With DFT-r2SCAN, we obtain for antiperovskite Sc3InN [Pm-3m] a r2SCAN resistivity of a square wire of width 8 nm at 300 K of 49.3 μΩ·cm.